{"compound": "N vacancy near the interface of SiO2 on Si3N4 (model 2)", "system": "site in the amorphous Si3N4 film, 4.9 Å off interface 2, CN = 3 (Si)", "method": "HSE06 hybrid DFT", "remark": "one site in one model; a metastable level; not converged with the cell's size; this method missed its lab check", "+1/0 CTL referenced to the VBM of amorphous Si3N4 [eV]": 2.68, "CTL (+1/0) depth below the a-Si3N4 CBM [eV]": 1.76, "+1/0 CTL referenced to the VBM of amorphous SiO2 [eV]": 5.29, "CTL (+1/0) depth below the a-SiO2 CBM [eV]": 2.18, "0/-1 CTL referenced to the VBM of amorphous Si3N4 [eV]": 2.08, "CTL (0/-1) depth below the a-Si3N4 CBM [eV]": 2.37}